At the HSE level, La2MgN3 (Immm) (remark: without LO-TO splitting) shows a highest optical phonon frequency at Γ of 701 1/cm.
According to HSE, MnAl6 (Cmcm) (under uniaxial strain of -0.75% in the [001] direction) has a volume of 15 Å^3/atom.